DFT results

Within r2SCAN+rVV10, the reaction HfCl4 → HfCl3* + Cl* at a full inhibitor layer of butylsilane (bound by SiH3(nBu) → SiC4H10* + H2; 6.3 per nm²), less one molecule per cell, on clean (0001) facet of Ru (in-plane cell area 1.57 nm²) (remark: the inhibitors move aside, over an unknown barrier; the reference layer relaxed to a lower form) is found to have a reacting Hf–Cl bond distance at the saddle point of 3.35 Å, a reacting Hf–Ru bond distance at the saddle point of 2.51 Å and a reacting Cl–Ru bond distance at the saddle point of 2.92 Å.